Simulation summary

Within TM, FNa3S (Pm-3m, cubic) is found to have a heat of formation of -1.76 eV per atom.

Within PET-OMAD-S (machine-learned potential), CZn4 (Pm-3m, cubic) is found to have an atomic volume of 13.7 Å³/atom.

Within HSE12, Al3Ir2Pt (P4/mmm, tetragonal) is found to have a DOS within ~0.2 eV of EF of 0.137 states/eV per atom.

SSe7Sn3Ti (Pm, monoclinic) was studied in r2SCAN+D3(BJ), where its DOS within ~0.4 eV of EF equals 0.243 states/eV per atom.

Ruddlesden-Popper O4Sr2Ti (applied [110]–[001] shear of +1.5%) was studied in HSE06 (remark: doubtful), where its electron effective mass m* equals 0.61 m0.

Within HSE06, Ge3Ru2 (R-3c, rhombohedral) is found to have a lattice constant a of 5.554 Å, a cell length c of 18.78 Å, a D_calc of 8.343 g/cm3, a ⟨dNN⟩ of 2.396 Å, a min. Ge–1NN distance of 2.396 Å and a distance from Ge to its farthest first-shell neighbor of 2.504 Å. In the lab, Ge3Ru2 (orthorhombic, Pbcn) shows a density of 9.23 g/cm³.

C10H6Cl2N2S2 (P-1, triclinic) (at p = 3 GPa) was studied in LDA, where its electron effective mass m* equals 0.81 m0.

B2 FeSi (-1% strain applied along the [001] axis) was studied in LDA, where its atomic volume equals 10.0 Å³/atom.